First-principles data

Formula  Space group  Functional  Result
B2 Rh3  Fdd2  r2SCAN meta-GGA  imaginary part of the interband dielectric function at 3 eV 11; imaginary part of the interband dielectric function at 5 eV 10
Co2 Sc1 Si4  Pnma  r2SCAN meta-GGA  imaginary part of the interband dielectric function at 3 eV 17; imaginary part of the interband dielectric function at 5 eV 12
Ag1 La1 Sn1  P6<sub>3</sub>mc  r2SCAN meta-GGA  imaginary part of the interband dielectric function at 0.5 eV 4.3; imaginary part of the interband dielectric function at 0.75 eV 12; imaginary part of the interband dielectric function at 1 eV 18; imaginary part of the interband dielectric function at 1.25 eV 19; imaginary part of the interband dielectric function at 1.5 eV 36; imaginary part of the interband dielectric function at 2 eV 21
Bi1 Mg1 Zr1  P4/nmm  r2SCAN meta-GGA  imaginary part of the interband dielectric function at 0.5 eV 2.1; imaginary part of the interband dielectric function at 0.75 eV 2.7; imaginary part of the interband dielectric function at 1 eV 4.5; imaginary part of the interband dielectric function at 1.25 eV 4.6; imaginary part of the interband dielectric function at 1.5 eV 6.6; imaginary part of the interband dielectric function at 2 eV 18